Q: What does DFT-HSE06 give for Al$_4$In$_2$LuY [No. 123]?
A: The density of states N(E) averaged over approximately E$_F$ ± 0.2 eV is 0.327 states/eV per atom, the isotropic shear modulus μ (Hill approximation) is 53.32 GPa, the Hill-averaged Young's modulus is 128.2 GPa, the C11 is 141.3 GPa, the C12 is 36.07 GPa and the C13 is 36.63 GPa.

Q: What does OFR2 give for NbHf$_4$C$_4$ [No. 87] (biaxial ε$_∥$ = -2%, (001) plane)?
A: The density of states N(E) averaged over approximately E$_F$ ± 0.2 eV is 0.460 states/eV per atom.

Q: What does DFT (LDA) give for ordered Zr$_{0.5}$Ti$_{0.5}$Te$_2$ [No. 10] (uniaxial strain ε = +2% along [001])?
A: The density of states N(E) averaged over approximately E$_F$ ± 0.2 eV is 0.351 states/eV per atom, the total energy per atom referenced to zero strain is 2.624 meV per atom and the σ (uniaxial, tension positive) is 1.605 GPa.

Q: What does vdW-DF-cx give for Hf2Ti2BiSb [I4mm]?
A: The density of states N(E) averaged over approximately E$_F$ ± 0.2 eV is 0.636 states/eV per atom.